DFT-r2SCAN gives V2Ru5GaB2 [P4/mbm, No. 127] an atomic volume of 12.1 Å³/atom. DFT-r2SCAN gives Sc6Ni5Ga [Cmmm] an imaginary part of the interband dielectric function at 0.5 eV of 53, an imaginary part of the interband dielectric function at 0.75 eV of 25, an imaginary part of the interband dielectric function at 1 eV of 13, an imaginary part of the interband dielectric function at 1.25 eV of 8.1, an imaginary part of the interband dielectric function at 1.5 eV of 5.4 and an imaginary part of the interband dielectric function at 2 eV of 7.3. r2SCAN+U gives Cu2Mn2O7 [Fdd2] an electron effective mass along c of 1.3 m₀, an effective mass of electrons along the crystallographic b axis of 1.8 m₀ and an electron effective mass m_e* along the a direction of 9.3 m₀. DFT-r2SCAN gives LaTa3O9 [C2/m, No. 12] a number of 5d electrons per lanthanum atom in filled states of 1.0, a DOS-weighted average of E − E_VBM over occupied La 5d states of -2.86 eV, a number of 4f electrons per lanthanum atom in filled states of 0.2, a DOS-weighted average of E − E_VBM over occupied La 4f states of -1.70 eV, a number of 5d electrons per tantalum atom in filled states of 2.3 and a DOS-weighted average of E − E_VBM over occupied Ta 5d states of -3.92 eV. r2SCAN+U predicts that NiPt2O6 [P-31m, No. 162] has a R at λ = 450 nm of 27 %, a R at λ = 550 nm of 22 %, a R at λ = 633 nm of 19 % and a R at λ = 650 nm of 21 %. DFT-r2SCAN predicts that LaPd4CuIn2 [R-3m, No. 166] has an electric field gradient (EFG) V_zz at lanthanum nuclei of -9.53 ×10²¹ V/m², an EFG asymmetry (La) of 0.00, an absolute value of the nuclear quadrupole coupling constant of lanthanum of 47.4 MHz, a highest ν_NQR(La) of 10.2 MHz, an electric field gradient (EFG) V_zz at copper nuclei of 0.07 ×10²¹ V/m² and an EFG asymmetry (Cu) of 0.00. r2SCAN+rVV10 gives CuZrTe2 [P21/m] an electronic DOS at the Fermi energy of 0.35 per eV per atom. DFT-r2SCAN predicts that TaMo3 [P4/nmm, No. 129] has a ΔH_f of -0.14 eV/atom.